Calculated properties

- ZnCoBr4, 2D sheet: MS2 EA 4.90 eV
- Bi3SbSe2Te4 in Cm, (010) surface, 8.6 Å film: PBEsol EA 4.31 eV